Calculations on a neutral Cd vacancy (site 1 of 5) in Cd5HgSe5Te in P3m1 (36-atom cell, from the pure elements) with PBE (remark: doubtful: it includes the strain energy of another functional's geometry) yield an E_f of 1.59 eV.
Calculations on a neutral Hg vacancy in HgZnS2 in R3m (28-atom cell, from the pure elements) with r²SCAN yield an E_f of 2.42 eV.
With SevenNet-l3i5 (machine-learned potential), we obtain for a neutral vacancy on the germanium sublattice (VGe) (site 3 of 3) in ordered Si0.25Ge0.75 in P-6m2, No. 187 (Si-rich environment, 32 atoms per supercell) an E_f of 1.38 eV.
Calculations on a neutral aluminum antisite on the indium site (AlIn) (site 2 of 2) in Al2InSb3 in P1, No. 1 (24-atom host supercell, chemical potentials taken from the elemental phases) with PBE+D3(BJ) (remark: doubtful: it includes the strain energy of another functional's geometry) yield an E_f of -0.06 eV.